Calculated properties

| formula | system | functional | remark | smallest bonded W–Cl distance [Å] | longest W–Cl bond length [Å] | smallest r(W–Rh) to a substrate atom [Å] | maximum W–Rh bond distance to the substrate [Å] | vertical position with respect to the top non-H surface atom prior to adsorption [Å] |
|---|---|---|---|---|---|---|---|---|
| clean Rh(111) surface | W atom (in Cl3W; bonded to 3 Cl, and to 4 Rh of the surface) of the adsorbed product of the step WCl4* → WCl3* + Cl* (earlier: WCl5 dissociates at its bond to Cl), surface coverage 1.01 nm⁻² | r2SCAN+rVV10 | the product may have lower forms | 2.31 | 2.52 | 2.29 | 3.01 | 1.9 |